DFT results

| crystal | system | method | remark | smallest bonded Si–Ti distance [Å] | length of the longest silicon–titanium bond [Å] | lower end of the Si–Si bond-length range [Å] | largest bonded Si–Si distance [Å] | Si–Si bond length to the adsorbate [Å] |
|---|---|---|---|---|---|---|---|---|
| bare C54-TiSi2(001) | surface Si atom (bonded to 4 Ti and 3 Si, and to Si of the adsorbate; level with the adsorbate-free surface's top heavy atom) beside reacted SiH2(NHtBu)2 (split into C8H21N2Si (on Si and Ti) and H (on Si)), coverage 0.64 per nm² | r2SCAN+rVV10 | the thin slab distorts; the surface is metastable, as it has a lower form; other products may be lower | 2.50 | 2.84 | 2.54 | 2.60 | 2.30 |